Computed values

compound, symmetry, functional, result
PrNiGe3, Cmmm, r2SCAN, "electrons per atom (filled shells, Pr 5d) 2.4; band centre from the Fermi level (filled shells, Pr 5d) -2.69 eV; electrons per atom (filled shells, Ni 3d) 8.9; band centre from the Fermi level (filled shells, Ni 3d) -2.31 eV; electrons per atom (filled shells, Ge 4s) 1.4; band centre from the Fermi level (filled shells, Ge 4s) -8.89 eV"
C6H5Cl3KNO5Ru, No. 2, r2SCAN+rVV10 shifted to the HSE06 gap, refractive index at long wavelengths 1.88; electronic permittivity 3.54; refractive index at 589 nm 1.97; birefringence at long wavelengths 0.399; birefringence at 589 nm 0.488; Abbe number 13
Ba4OF6, P63mc, r2SCAN, volume 20.1 Å³/atom
CoInSn3, C2/m, r2SCAN, nearest neighbours (Co–Sn) 2.57 Å; nearest neighbours (Co–In) 2.63 Å